Computed values

At the r²SCAN level, CGe₅ (space group #156) shows a ρ of 5.408 g/cm3, a mean nearest-neighbour distance of 2.225 Å, an a-axis length of 3.779 Å, a c-axis lattice parameter of 9.314 Å and an average nearest-neighbor distance at the 4-coordinate C site of 2.190 Å.
According to MN15-L, Ba2ZrTiN4 (space group P4mm) has a hole effective mass mh* harmonically averaged over directions of 0.543 mₑ.
At the HSE level, Zr₅Ru₃ (space group #123) (uniaxial strain ε = -1.5% along [110]) shows a density of states N(E) averaged over approximately EF ± 0.2 eV of 0.523 states/eV per atom, a strain energy per atom of 2.295 meV per atom and an axial stress under uniaxial loading (tensile positive) of -2.746 GPa.
At the r²SCAN+SOC level, BaCaPtGa (space group R3m) shows an average volume per atom of 33.4 Å^3/atom.
According to EAM (force field), ordered W₀.₇₅Mo₀.₂₅ (space group #129) has an average volume per atom of 15.9 Å^3/atom.
According to r²SCAN, Al₅N₂PAs₂ (space group #160) (at 8 GPa) has an average volume per atom of 15.8 Å^3/atom.
At the r²SCAN level, ScZnAlO4 (space group R3m) shows an isotropic average of the lattice thermal conductivity tensor at 300 K of 19.56 W/m-K, a phonon thermal conductivity perpendicular to the c-axis at 300 K of 23.16 W/m-K, a c-axis lattice thermal conductivity at 300 K of 12.36 W/m-K and an isotropic average of the lattice thermal conductivity tensor at 300 K in the absence of isotopic disorder of 19.99 W/m-K.
At the MACE-MPA-0 (machine-learned potential) level, Y₆NbS₁₂ (space group #148) shows a min. optical phonon freq. at Γ (imag. as negative) of -107.8 cm⁻¹.